First-principles data

Task: estimate the rev-vdW-DF2 result for the reaction CH3CH(CH3)NCH2* → CH3CH(CH3)NCH* + H* on Ni/Si-terminated NiSi(010) (axes b < a < c) (remark: not checked against measurements).
Answer: reaction energy at infinite separation of the adsorbed species 0.22 eV

Q: What does r2SCAN+rVV10 on r2SCAN geometries give for the recoil ejection of Cl from the surface of hydroxylated α-Al2O3(0001), with 15.3 bridging OH per nm², then modified (added HCl: 0.7 per nm²) (kick along the outward normal to the Cl atom, which has no covalent bonds to the surface and is outermost, 1.37 nm² cell at 0 K) (remark: not checked against measurements; it's an ion on the surface but leaves neutral, so this includes moving an electron)?
A: The energy cost of removing a neutral chlorine atom with all atomic positions fixed is 5.57 eV.

Task: estimate the HISS result for interstitial H in the near-interface region of the Al2O3/Al0.25Ga0.75N(0001) system (4.6 Å from interface 2 into the amorphous Al2O3 layer, N-polar Al0.25Ga0.75N(000-1) in contact with a-Al2O3, +1 charge state bonded to 1 O, -1 charge state bonded to 1 Al) (remark: one site in one model; one charge is only metastable; its depth differs with its charge; the same calculation in HSE06 missed its lab check).
Answer: ε(+1/0) − E_VBM, Al0.25Ga0.75N 5.45 eV

Task: estimate the LAK on r2SCAN geometries result for an O atom (bonded to 4 In; 3.59 Å from the defect) at interstitial H (charge -1; as a hydroxyl; nearest metals In at 2.6 Å, Zn at 2.6 Å, In at 2.6 Å, In at 2.9 Å and Zn at 2.9 Å) in amorphous oxide of In and Zn in the atomic ratio 1:1 (remark: such values missed their lab check; a learned potential made the glass; metals trap two of the electrons, and in HSE06 such forms are almost never as stable as charge +1; includes a lasting rearrangement of the glass).
Answer: electric quadrupole coupling constant C_Q of the O-17 nucleus -1.81 MHz

Q: What does r2SCAN meta-GGA give for an O atom (bonded to 2 In and 1 Zn; to 3 In and 1 Zn without the defect; 2.39 Å from the defect) at an O vacancy holding one H (charge +1; as H on metal; the missing O was bonded to 3 In and 1 Zn; nearest metals In at 2.3 Å, In at 2.4 Å, In at 2.4 Å, Zn at 2.7 Å and In at 2.9 Å) in amorphous In-Zn oxide (In:Zn = 2:1) (remark: not checked against measurements; a learned potential made the glass; the structure isn't a minimum in HSE06; includes a lasting rearrangement of the glass; without the cell's charged background, about 0.2 eV higher per unit of positive charge; with the core hole its sign may differ)?
A: The ΔEB(O 1s, initial state) with respect to the pristine-film O average is -0.33 eV and the initial-state contribution to the O 1s binding energy shift, referenced to the same atom with no defect present is -0.51 eV.

Task: estimate the HSE06 hybrid DFT result for the cadmium-germanium pair (Cd_Ga–Ge_Ga) in GaN (charge +1, spin 1/2, about C1 symmetry, nucleus: N with 3 Ga at 1.94 to 1.95 Å and 1 Cd at 2.27 Å, with the most spin).
Answer: integrated p spin density inside the atomic PAW sphere 0.382 electrons

Q: What does DFT (PBEsol) give for the band of the Si-H stretch of SiH3 bonded to Si (2 modes per cell) at the reacting site after the step Si2H6(g) → Si2H5* + H* (at two bonded surface atoms (bare Si and bare Ge)) on otherwise H-covered Si(110) (1.3 nm² cell) (remark: not checked against measurements; the product may have lower forms)?
A: The infrared intensity per cell for polarization perpendicular to the surface is 60 km/mol.

Q: What does HISS give for cobalt incorporated on the silicon sublattice in 3C-SiC in F-43m, No. 216 (total spin moment of 1 μB in the 0 charge state and 2 μB in the -1 charge state, with a metastable structure in the -1 charge state) (remark: such values missed their lab check)?
A: The PL band width W(0 K) for electron capture by the 0 state is 0.38 eV and the 0 K emission peak width (FWHM) for capture of a VBM hole by the -1 charge state is 0.36 eV.

Q: What does r2SCAN meta-GGA give for an O atom (bonded to 2 In and 1 Ga; to 3 In and 1 Ga without the defect; 2.86 Å from the defect) at interstitial H (charge -1; as a hydroxyl; nearest metals Ga at 2.5 Å, In at 2.5 Å, In at 2.7 Å, In at 2.7 Å and In at 2.8 Å) in amorphous oxide of In and Ga in the atomic ratio 1:1 (remark: not checked against measurements; a learned potential made the glass; it may ionize in a larger cell; metals trap two of the electrons, and in HSE06 such forms are almost never as stable as charge +1; includes a lasting rearrangement of the glass; without the cell's charged background, about 0.2 eV higher per unit of positive charge; with the core hole its sign may differ)?
A: The ΔEB(O 1s, initial state) with respect to the pristine-film O average is 0.11 eV and the initial-state contribution to the O 1s binding energy shift, referenced to the same atom with no defect present is 0.02 eV.

Task: estimate the r2SCAN+rVV10 result for the band of the torsion of CH3 bonded to C (mixed with the skeletal bend at N bonded to two C and Hf; skeletal bend at Hf bonded to three N and O; one mode per cell) at the reacting site after the step O-H* + Hf(NEtMe)4 → O-Hf(NEtMe)3* + HNEtMe on Ge(100)-(2×1), with one OH and one H on each dimer, and every OH on the same side of the row (1.3 nm² cell) (remark: the product may have lower forms).
Answer: share of the assigned vibration in the band 43 %

Task: estimate the DFT (PBEsol) result for monoclinic P21/c ZrO2 co-doped with Mg (6.25%) and Ta (12.5%) on the cation sublattice (zero stress, one Zr26Ta4Mg2O64 special quasirandom structure (SQS)) (remark: not checked against measurements).
Answer: min(apc, bpc, cpc) 5.098 Å, pseudocubic lattice parameter bpc, with apc ≤ bpc ≤ cpc 5.181 Å and longest pseudocubic lattice constant 5.272 Å

Task: estimate the RPBE//rev-vdW-DF2 result for the dissociation of adsorbed RuO4 into adsorbed RuO3 and O on the H-covered, Al-terminated RuAl(100) surface (16.7 H nm⁻²) (cell cross-section 1.07 nm^2) (remark: the saddle has no imaginary mode on a rigid slab; the surface itself rearranges; the layer rearranges into a higher form than its reference, and a lower one may exist).
Answer: saddle-point energy with respect to the gaseous reactant -4.47 eV and ΔEa,app (covered − clean), with gas-phase reference states 1.04 eV

Q: What does r2SCAN on r2SCAN+rVV10 geometries give for one triplet O2 molecule in Hf2Si2O5N2 in the amorphous state (most stable site in a single supercell, center 2.46 Å from the nearest unperturbed host atom, shortest guest–host distance d(O–O) = 2.52 Å) (remark: not checked against measurements; a learned potential made the glass; the search can miss sites where the gas takes an electron or reacts)?
A: The E(host + dissolved gas) − E(host) − E(free gas) is 0.91 eV.

Task: estimate the PBEsol on rescaled r2SCAN geometries result for a free-standing [100] NW (diameter 0.98 nm) of PtSi in Pnma, No. 62 (wire stoichiometry Pt14Si14, 28 atoms in the 1D unit cell, temperature 300 K, axial current flow) (remark: not checked against measurements; partly reconstructed from the ideal cut).
Answer: ballistic conductance Gb 3.08 G₀, conductance per unit cross-section in the ballistic limit 0.320 ×10¹⁵ S/m², ballistic conductance per unit area relative to bulk 0.712 and bulk-normalized conductivity (CRTA, same τ as bulk) 0.403

Q: What does rev-vdW-DF2 give for Al(CH3)3_ad on the CoAl(110) facet terminated by both Al and Co and already bearing CH2CHCH2 at a surface density of 3.3 nm⁻² (cell cross-section 0.91 nm^2)?
A: The net Bader charge of the adsorbate is 0.12 e, the adsorption-induced work function change is 0.29 eV and the highest adsorbate normal-mode frequency (harmonic approximation) is 3070 cm⁻¹.

Q: What does rev-vdW-DF2 give for the H-transfer step from adsorbed CH3CH2CHCH2 to the Rh(100) surface, CH3CH2CHCH2* → CH3CHCHCH2* + H* (remark: this method missed its lab check)?
A: The activation energy (Ea) relative to the adsorbed reactant state is 0.17 eV and the saddle-point energy with respect to the gaseous reactant is -1.36 eV.

Q: What does r2SCAN ΔSCF on r2SCAN+rVV10 geometries give for a P atom (in ClP; bonded to Cl, and to 2 O of the surface) of the adsorbed product of the step O-H* + O-PCl2* → (O)2PCl* + HCl (earlier: PCl3 binds at O-H and loses Cl as HCl) on amorphous SiO2 surface at a coverage of 4.1 OH per nm² (adsorbed at an areal density of 0.69/nm²) (remark: not checked against measurements; one small patch, and a learned potential made the glass; the surface is metastable, as it has a lower form; the product may have lower forms)?
A: The shift in P 2p3/2 core ionisation energy relative to phosphorus attached to 3 Cl in PCl3 gas is -0.56 eV, the initial-state part of BE(P 2p3/2) − BE(2p3/2 of P bonded to 3 Cl in PCl3 gas) is -0.03 eV and the final-state component ΔE_final of the P 2p3/2 shift from P bonded to 3 Cl in PCl3 gas is -0.53 eV.

Task: estimate the RPBE on rescaled r2SCAN geometries result for a free-standing 0.85 nm thick (01-12) film of Pt2Al3 in P-3m1 (12 atomic layers) (remark: this method missed its lab check on elements' work functions).
Answer: work function 4.50 eV

Task: estimate the r2SCAN on r2SCAN+rVV10 geometries result for a C atom (in C9H15Pt; bonded to H, 2 C and Pt; one of 2 alike) of the adsorbed product of the step Pt(MeCp)Me3 → C9H15Pt* + H* (Pt(MeCp)Me3 dissociates at a C-H bond of the ring's methyl) on bare Pt(111) (coverage 0.94 per nm²) (remark: the program warned about the relaxation's electronic state; the product may have lower forms).
Answer: atoms-in-molecules (AIM) charge on C in the ground state -0.14 e, QTAIM charge of C in the presence of the core hole, including the hole's charge -1.22 e and adsorbate Bader electron gain in the core-hole state (overstates charge transfer) 0.74

Task: estimate the optB86b-vdW on r2SCAN geometries result for cobalt diffusion by exchange with a vacancy in TiSi in Pnma, No. 62 (substituting for Si, with an Si vacancy partner, cell setting b < c < a) (remark: not checked against measurements).
Answer: solute–vacancy binding energy (positive = attractive) 0.30 eV

Task: estimate the r2SCAN meta-GGA result for an In atom (bonded to 6 O; 3.78 Å from the defect) at an O vacancy holding one H (charge -1; as H on metal; the missing O was bonded to 1 In, 1 Ga and 1 Zn; nearest metals In at 1.7 Å, Ga at 1.8 Å, Ga at 2.7 Å, Ga at 3.1 Å and In at 3.7 Å) in amorphous In-Ga-Zn oxide (In:Ga:Zn = 3:2:1) (remark: such values missed their lab check, which had only other elements; a learned potential made the glass; metals trap two of the electrons, and in HSE06 such forms are almost never as stable as charge +1; includes a lasting rearrangement of the glass).
Answer: ¹¹⁵In quadrupolar coupling constant C_Q -184 MHz and EFG asymmetry parameter η 0.71

Task: estimate the TASK result for a Ga vacancy near the interface of SiO2 on polar GaN (0.6 Å into GaN from interface 1, Ga-face GaN (0001) / SiO2, mixed 3 N, 1 O coordination) (remark: one site in one model; a metastable level in HSE06; includes a wider rearrangement of the stack; the carrier is trapped on other atoms nearby; not converged with the cell's size; the same calculation in HSE06 missed its lab check).
Answer: ε(+3/+2) − E_VBM, GaN 0.84 eV

Task: estimate the ωB97M-V//ωB97X-D3(BJ) result for the gas-phase dissociation GeMe3(NiPr2) → GeMe2(NiPr2) + CH3 (remark: not checked against measurements).
Answer: bond dissociation energy at 0 K 3.28 eV

Task: estimate the r2SCAN on r2SCAN+rVV10 geometries result for a free-standing (111) slab of polar orthorhombic (Pca21) Hf0.5Zr0.5O2 with 10 cation layers (4 H2O adsorbed per side and 1 H⁺ moved to the negative side from the positive side for every 45 Å², alternately stacked Hf and Zr planes, polar direction parallel to c) (remark: not checked against measurements; some molecules are loosely bound and turn easily; sensitive to the arrangement of H).
Answer: vacuum level (VL) offset of the +P face with respect to the −P face 0.85 eV